## NbMn2 (space group No. 194), (10-10) face
r2SCAN results
work function: 4.02 eV

## Zr5Sb3N (space group No. 193), (10-10) face
r2SCAN results
work function: 4.17 eV

## Hf2Fe3Si (space group P63/mmc), (10-12) surface
r2SCAN results
work function: 3.56 eV

## Ni3Sn-type ZrNi3, (20-21) face, spin-restricted
PBEsol results
work function: 4.41 eV